Calculated properties

NbW2SnSi5 (space group Cm) was studied in r2SCAN, where its ρ equals 8.964 g/cm^3, its mean nearest-neighbour (NN) spacing equals 2.629 Å, its unit-cell parameter a equals 8.764 Å, its cell parameter along the b axis equals 3.277 Å, its c-axis lattice parameter equals 10.00 Å and its angle between the a and c axes of the conventional cell equals 111.8 deg.

Within PBEsol, WTaN2 (space group P3m1) is found to have a ρ of 13.34 g/cm^3, a mean nearest-neighbour (NN) spacing of 1.961 Å, a unit-cell parameter a of 3.030 Å, a c-axis lattice parameter of 6.150 Å and an avg. NN distance at the Ta site (4 neighbors) of 2.047 Å.

fluorite CdF2 was studied in PBE, where its ρ equals 6.034 g/cm^3, its mean nearest-neighbour (NN) spacing equals 2.378 Å, its unit-cell parameter a equals 5.491 Å and its avg. NN distance at the Cd site (8 neighbors) equals 2.378 Å. Measurements on it find a density of 6.351 g/cm³ (CaF2 type, powder, 303 K, X-ray diffraction) and a = 5.39 Å (cF12).

Within PBEsol, NaBiHf2O6 (space group P4/mmm) is found to have a ρ of 8.481 g/cm^3, a mean nearest-neighbour (NN) spacing of 2.188 Å, a unit-cell parameter a of 4.050 Å, a c-axis lattice parameter of 8.176 Å and an avg. NN distance at the Hf site (6 neighbors) of 2.043 Å.

Within PBEsol, Ga5InP2As4 (space group R3) is found to have a ρ of 5.050 g/cm^3, a mean nearest-neighbour (NN) spacing of 2.411 Å, a unit-cell parameter a of 6.904 Å, a c-axis lattice parameter of 19.72 Å and an avg. NN distance at the In site (4 neighbors) of 2.572 Å.

GaAs (space group P63/mmc) was studied in PBE, where its ρ equals 6.051 g/cm^3, its mean nearest-neighbour (NN) spacing equals 2.709 Å, its unit-cell parameter a equals 3.775 Å, its c-axis lattice parameter equals 6.432 Å and its shortest Ga–X distance (X any atom) equals 2.709 Å. Measurements on GaAs (F-43m) find a density of 5.32 g/cm³ (semi-insulating).

TaCrN2 (space group Pmm2) was studied in PBE, where its ρ equals 11.24 g/cm^3, its mean nearest-neighbour (NN) spacing equals 2.136 Å, its unit-cell parameter a equals 2.778 Å, its cell parameter along the b axis equals 2.842 Å, its c-axis lattice parameter equals 4.882 Å and its avg. NN distance at the Cr site (6 neighbors) equals 2.127 Å.

Ag5CuSn6 (space group P-3m1) was studied in LDA, where its ρ equals 8.646 g/cm^3, its mean nearest-neighbour (NN) spacing equals 2.716 Å, its unit-cell parameter a equals 4.253 Å, its c-axis lattice parameter equals 16.12 Å and its avg. NN distance at the Ag site (8 neighbors) equals 2.792 Å.

ordered Na0.5Li0.5Ge2O3 (space group P-3m1) was studied in PBE, where its ρ equals 4.306 g/cm^3, its mean nearest-neighbour (NN) spacing equals 2.110 Å, its unit-cell parameter a equals 3.033 Å, its c-axis lattice parameter equals 20.16 Å and its avg. NN distance at the Ge site (6 neighbors) equals 2.317 Å.

ZrTiWN3 (space group P3m1) was studied in PBEsol, where its ρ equals 9.814 g/cm^3, its mean nearest-neighbour (NN) spacing equals 2.149 Å, its unit-cell parameter a equals 3.064 Å, its c-axis lattice parameter equals 7.596 Å and its avg. NN distance at the W site (6 neighbors) equals 2.155 Å.

Within PBEsol, Pb2SnTiO6 (space group Amm2) is found to have a ρ of 8.577 g/cm^3, a mean nearest-neighbour (NN) spacing of 2.044 Å, a unit-cell parameter a of 3.993 Å, a cell parameter along the b axis of 7.963 Å, a c-axis lattice parameter of 8.245 Å and an avg. NN distance at the Sn site (6 neighbors) of 2.058 Å.

ordered WSe1.5Te0.5 (space group P3m1) was studied in rev-vdW-DF2, where its ρ equals 9.323 g/cm^3, its mean nearest-neighbour (NN) spacing equals 2.581 Å, its unit-cell parameter a equals 3.359 Å, its c-axis lattice parameter equals 13.35 Å and its avg. NN distance at the W site (6 neighbors) equals 2.596 Å.

Within PBEsol, ordered Cd0.25Hg0.75S0.75Te0.25 (space group Pmm2) is found to have a ρ of 8.805 g/cm^3, a mean nearest-neighbour (NN) spacing of 2.717 Å, a unit-cell parameter a of 3.921 Å, a cell parameter along the b axis of 5.645 Å, a c-axis lattice parameter of 7.992 Å and an avg. NN distance at the Hg site (6 neighbors) of 2.813 Å.

Within PBE, SnO2 (space group C2221) is found to have a ρ of 3.552 g/cm^3, a mean nearest-neighbour (NN) spacing of 1.953 Å, a unit-cell parameter a of 5.737 Å, a cell parameter along the b axis of 10.04 Å, a c-axis lattice parameter of 9.781 Å and an avg. NN distance at the Sn site (4 neighbors) of 1.962 Å. When SnO2 (tetragonal, P42/mnm) is measured, the density is 6.9 g/cm³.

Hf3Si3As8 (space group Imm2) was studied in r2SCAN, where its ρ equals 6.515 g/cm^3, its mean nearest-neighbour (NN) spacing equals 2.465 Å, its unit-cell parameter a equals 7.394 Å, its cell parameter along the b axis equals 8.044 Å, its c-axis lattice parameter equals 10.45 Å and its average As-site bond length (first coordination sphere) equals 2.593 Å.

Within PBE, RuNiBi2 (space group P-3m1) is found to have a ρ of 11.64 g/cm^3, a mean nearest-neighbour (NN) spacing of 2.753 Å, a unit-cell parameter a of 4.160 Å, a c-axis lattice parameter of 5.500 Å and an avg. NN distance at the Ru site (8 neighbors) of 2.771 Å.

RePdAgIn (space group F-43m) was studied in PBEsol, where its ρ equals 12.94 g/cm^3, its mean nearest-neighbour (NN) spacing equals 2.780 Å, its unit-cell parameter a equals 6.420 Å and its avg. NN distance at the Re site (8 neighbors) equals 2.780 Å.

CdAl2Se2Te2 (space group Ama2) (ordering with C2 symmetry, 50% of pairs unlike) was studied in PBEsol, where its ρ equals 4.790 g/cm^3, its mean nearest-neighbour (NN) spacing equals 2.508 Å, its unit-cell parameter a equals 8.252 Å, its cell parameter along the b axis equals 8.581 Å and its c-axis lattice parameter equals 11.35 Å.

Within PBE, cubic TaC is found to have a ρ of 14.31 g/cm^3, a mean nearest-neighbour (NN) spacing of 2.237 Å, a unit-cell parameter a of 4.474 Å and an avg. NN distance at the Ta site (6 neighbors) of 2.237 Å. Measurements on it find a density of 14.48 g/cm³ (fcc) and a = 4.43 Å (fcc, pyrolytic deposit).

LiZn2Tl (space group I4/mmm) was studied in PBE, where its ρ equals 7.649 g/cm^3, its mean nearest-neighbour (NN) spacing equals 2.945 Å, its unit-cell parameter a equals 4.165 Å, its c-axis lattice parameter equals 8.560 Å and its avg. NN distance at the Zn site (12 neighbors) equals 2.973 Å.

Within PBE, AgTaO3 (space group R3c) is found to have a ρ of 8.977 g/cm^3, a mean nearest-neighbour (NN) spacing of 2.081 Å, a unit-cell parameter a of 5.565 Å, a c-axis lattice parameter of 13.94 Å and an avg. NN distance at the Ag site (6 neighbors) of 2.639 Å. Experiment gives AgTaO3 (R3c) a = 5.528, c = 13.716 Å (trigonal). Experiment gives AgTaO3 (perovskite type) a density of 9.244 g/cm³ (X-ray cell volume).

Within PBE, HfGeSiSe6 (space group P2) is found to have a ρ of 3.627 g/cm^3, a mean nearest-neighbour (NN) spacing of 2.359 Å, a unit-cell parameter a of 6.939 Å, a cell parameter along the b axis of 7.868 Å, a c-axis lattice parameter of 7.131 Å and an angle between the a and c axes of the conventional cell of 117.7 deg.

Within PBE, ZrO2 (space group Pnma) is found to have a ρ of 4.615 g/cm^3, a mean nearest-neighbour (NN) spacing of 2.097 Å, a unit-cell parameter a of 10.22 Å, a cell parameter along the b axis of 3.286 Å, a c-axis lattice parameter of 5.279 Å and an avg. NN distance at the Zr site (6 neighbors) of 2.119 Å. Experiment gives ZrO2 (monoclinic, P21/c) a density of 5.65 g/cm³.

Hg3Se2Te (space group P63mc) was studied in r2SCAN, where its ρ equals 7.755 g/cm^3, its mean nearest-neighbour (NN) spacing equals 2.709 Å, its unit-cell parameter a equals 4.469 Å, its c-axis lattice parameter equals 21.97 Å and its avg. NN distance at the Hg site (4 neighbors) equals 2.742 Å.